* AlN, As at an interstitial site (As_i), neutral spin-1/2 center, direction-averaged: HSE06 (partly with r2SCAN force constants) + T-matrix and Boltzmann transport (remark: the same calculation in r2SCAN missed its lab check; leaves out scattering by the defect's spin or reorientation) number density of defects degrading the 300 K lattice thermal conductivity by 10% 1.7e+18 cm^-3, number density of defects degrading the 300 K lattice thermal conductivity by 50% 3e+19 cm^-3
* Si, Al at an interstitial site (Al_i), q = +2, 1 unpaired spin, without phonon-carrier scattering: HSE06 (partly with r2SCAN force constants) + T-matrix and Boltzmann transport (remark: the same calculation in r2SCAN missed its lab check on dopants that give free carriers; leaves out scattering by the defect's spin or reorientation) number density of defects degrading the 300 K lattice thermal conductivity by 10% 1.4e+19 cm^-3, number density of defects degrading the 300 K lattice thermal conductivity by 50% 2.9e+20 cm^-3
* zinc-blende GaSb (space group F-43m), vacancy on Sb's site, charge +3, no free-carrier scattering: r2SCAN + T-matrix and Boltzmann transport (remark: this method missed its lab check on dopants that give free carriers; the defect's scattering is probably a little low; a lower structure may have been missed; this charge state may not be the stable one) number density of defects degrading the 300 K lattice thermal conductivity by 10% 1.4e+18 cm^-3, number density of defects degrading the 300 K lattice thermal conductivity by 50% 2.1e+19 cm^-3
* β-Ga2O3 (space group C2/m), interstitial Fe, charge +3, 5 unpaired electrons, no free-carrier scattering, averaged over directions: HSE06 (partly with r2SCAN force constants) + T-matrix and Boltzmann transport (remark: the same calculation in r2SCAN missed its lab check on dopants that give free carriers; the defect's scattering is probably a little low; leaves out scattering by the defect's spin or reorientation; rough, as a distortion around the defect is nearly unstable) number density of defects degrading the 300 K lattice thermal conductivity by 10% 1.6e+19 cm^-3, number density of defects degrading the 300 K lattice thermal conductivity by 50% 2.5e+20 cm^-3
* bixbyite In2O3 (space group Ia-3), Si at an interstitial site (Si_i), charge state +4, free-carrier scattering neglected: HSE06 (partly with r2SCAN force constants) + T-matrix and Boltzmann transport (remark: the same calculation in r2SCAN missed its lab check on dopants that give free carriers; the defect's scattering is probably a little low) number density of defects degrading the 300 K lattice thermal conductivity by 10% 1.3e+19 cm^-3, number density of defects degrading the 300 K lattice thermal conductivity by 50% 2.3e+20 cm^-3
* cubic BAs, Co at an interstitial site (Co_i), +1 charge state with 2 unpaired e⁻, excluding scattering by free carriers: r2SCAN + T-matrix and Boltzmann transport (remark: this method missed its lab check on dopants that give free carriers; leaves out scattering by the defect's spin or reorientation) number density of defects degrading the 300 K lattice thermal conductivity by 10% 4.1e+17 cm^-3, number density of defects degrading the 300 K lattice thermal conductivity by 50% 4.5e+18 cm^-3
* Ge, Nb at a substitutional site (NbGe), net charge +1, off-centre Nb in the optimised geometry, akin to an interstitial with an adjacent vacancy, scattering by mobile carriers omitted: HSE06 (partly with r2SCAN force constants) + T-matrix and Boltzmann transport (remark: the same calculation in r2SCAN missed its lab check on dopants that give free carriers; rough, as its electronic state depends on the k-points; the force constants are rough) number density of defects degrading the 300 K lattice thermal conductivity by 10% 5.8e+18 cm^-3, number density of defects degrading the 300 K lattice thermal conductivity by 50% 9.5e+19 cm^-3
* zinc-blende ZnSe (space group F-43m), F on Se's site, charge +1, F relaxed off the site, no free-carrier scattering: r2SCAN + T-matrix and Boltzmann transport (remark: this method missed its lab check on dopants that give free carriers; the defect's scattering is probably a little low; rough, as a distortion around the defect is nearly unstable) number density of defects degrading the 300 K lattice thermal conductivity by 10% 5.4e+18 cm^-3, number density of defects degrading the 300 K lattice thermal conductivity by 50% 8.8e+19 cm^-3
* InN, Hf substitutional on In (HfIn), q = +1, w/o free-carrier scattering, directional avg.: r2SCAN + T-matrix and Boltzmann transport (remark: this method missed its lab check on dopants that give free carriers; the defect's scattering is probably a little low) number density of defects degrading the 300 K lattice thermal conductivity by 10% 3.9e+19 cm^-3, number density of defects degrading the 300 K lattice thermal conductivity by 50% 4.9e+20 cm^-3
* MgO, Re substitutional on Mg (ReMg), +2 charge state with 3 unpaired e⁻, excluding scattering by free carriers: r2SCAN + T-matrix and Boltzmann transport (remark: this method missed its lab check on dopants that give free carriers; the defect's scattering is probably a little low; leaves out scattering by the defect's spin or reorientation) number density of defects degrading the 300 K lattice thermal conductivity by 10% 1.7e+19 cm^-3, number density of defects degrading the 300 K lattice thermal conductivity by 50% 2.4e+20 cm^-3
* zinc-blende GaAs (space group F-43m), interstitial P, charge -1, no free-carrier scattering: PBEsol (partly with r2SCAN force constants) + T-matrix and Boltzmann transport (remark: the same calculation in r2SCAN missed its lab check on dopants that give free carriers; the defect's scattering is probably a little low; from a small supercell, whose images affect the defect strongly) number density of defects degrading the 300 K lattice thermal conductivity by 10% 4.1e+18 cm^-3, number density of defects degrading the 300 K lattice thermal conductivity by 50% 7.2e+19 cm^-3
* GaN, Pd substitutional on Ga (PdGa), uncharged, 3 unpaired electrons per defect, mean over crystal directions: HSE06 (partly with r2SCAN force constants) + T-matrix and Boltzmann transport (remark: the same calculation in r2SCAN missed its lab check; leaves out scattering by the defect's spin or reorientation) number density of defects degrading the 300 K lattice thermal conductivity by 10% 7.4e+18 cm^-3, number density of defects degrading the 300 K lattice thermal conductivity by 50% 1.3e+20 cm^-3